MACE-MPA-0 (machine-learned potential) run on Ru2CoPt4Ge2Si2 (P3m1, No. 156) finished: atomic volume = 15.3 Å³/atom
DFT-PBEsol run on LaSi2NbO8 (I-4m2, No. 119), (1 0 0)-oriented surface, 3.4 Å thin film finished: EA = 5.40 eV
SevenNet-l3i5 (machine-learned potential) run on LiBeIrCu (F-43m, No. 216) finished: G_Hill = 57.27 GPa, VRH Young's modulus = 156.4 GPa, elastic tensor component C11 = 234.7 GPa, elastic tensor component C12 = 172.7 GPa, elastic tensor component C44 = 86.31 GPa, Poisson's ratio (Voigt–Reuss–Hill average) = 0.365
DFT-r2SCAN run on B2NAs (P-4m2, No. 115), S at the As position (S(As)), 1/8 substitution (remark: doubtful: it includes the strain energy of another functional's geometry) finished: ΔE_sub = 0.05 eV
MACE-MPA-0 (machine-learned potential) run on α-lithium nitride, C at the N position (C(N)), biaxial ε∥ = +1% on (0001), doping level 1/8 finished: ΔE_sub = 3.60 eV
DFT-PBEsol run on wurtzite zinc sulfide (P6_3mc, No. 186), P at the S position (P(S)), 12.5% P substitution (remark: doubtful) finished: total spin magnetic moment of the cell = 0.005 μB, maximum atom-resolved spin moment = 0.001 μB
DFT-PBEsol run on SrPd2As2 (I4/mmm, No. 139), (1 0 0)-oriented surface, 6.5 Å thin film finished: average nearest-neighbour interatomic distance = 2.606 Å, slab thickness between the outermost nuclei = 4.675 Å, closest atom–atom distance = 2.434 Å
DFT-PBE run on FePt2Ni (P4/mmm), (110) surface, 7.7 Å film finished: average nearest-neighbour interatomic distance = 2.617 Å, slab thickness between the outermost nuclei = 5.692 Å, closest atom–atom distance = 2.601 Å